| Compound | Symmetry | Case | Method | Remark | Result |
|---|---|---|---|---|---|
| InP | - | cadmium-carbon pair (Cd(In)–C(P)) | r²SCAN | C_P–Cd_In can rearrange into a lower defect | transition level above valence band (-1/-2) 0.33 eV |
| AgCuZnSnTe4 | I-4 | Mg on Cu's site | r2SCAN+rVV10 with HSE06 band edges | - | transition level above valence band (+1/0) 0.43 eV; transition level below conduction band (+1/0) 0.01 eV |